DFT results

| compound | case | functional | remark | result |
|---|---|---|---|---|
| reaction Ru(acac)2(CO)2* → Ru(acac)(CO)2* + acac* on Ru(10-15) | acac: acetylacetonate | harmonic transition-state theory on RPBE//rev-vdW-DF2 | DFT didn't follow the whole path; the reactant is unbound in this method, so this means little | lg(k_fwd/s⁻¹) at 200 °C 12.5; lg(k_fwd/s⁻¹) at 300 °C 12.5; lg(k_fwd/s⁻¹) at 400 °C 12.5 |
| step in which adsorbed CCCHCHCCHO and adsorbed O react to give adsorbed CCCHCHCCO and adsorbed OH on Mo(111) | - | harmonic transition-state theory on rev-vdW-DF2 | this method missed its lab check on barriers | lg(kf/s⁻¹) at 200 °C, site-normalised, unit coverages 3.6; lg(kf/s⁻¹) at 300 °C, site-normalised, unit coverages 5.3; lg(kf/s⁻¹) at 400 °C, site-normalised, unit coverages 6.5; log10 of the reverse rate constant in s⁻¹ at 300 °C, per site at unit coverages 5.0 |
| H-transfer step from adsorbed CH3CHC(O)CCHCHC to the Ir(111) surface, CH3CHC(O)CCHCHC* → CH3CC(O)CCHCHC* + H* | - | harmonic transition-state theory on optB88-vdW//rev-vdW-DF2 | the same calculation in rev-vdW-DF2 missed its lab check on barriers | lg(k_fwd/s⁻¹) at 200 °C 8.6; lg(k_fwd/s⁻¹) at 300 °C 9.4; lg(k_fwd/s⁻¹) at 400 °C 10.1; log10 of the reverse rate constant in s⁻¹ at 300 °C, per site at unit coverages 8.6 |
| O elimination from cyclo[CH(O)CH2CH2CHCHCH]* on Rh(111) to give chd* + O* | chd: 1,3-cyclohexadiene | harmonic transition-state theory on optB88-vdW//rev-vdW-DF2 | the same calculation in rev-vdW-DF2 missed its lab check on barriers | lg(k_fwd/s⁻¹) at 200 °C 6.8; lg(k_fwd/s⁻¹) at 300 °C 8.0; lg(k_fwd/s⁻¹) at 400 °C 8.8; log10 of the reverse rate constant in s⁻¹ at 300 °C, per site at unit coverages 3.3 |